Calculated properties

With DFT-r2SCAN, we obtain for MgCdTe2 (P4/mmm) (1 + 1 superlattice) (remark: doubtful: two programs disagree under PBEsol) an extinction coefficient at 193 nm of 2.311.
Calculations on Ag5Pd5Sn2 (Pmmm) (1 + 1 superlattice) with DFT-r2SCAN yield an extinction coefficient at 193 nm of 1.552.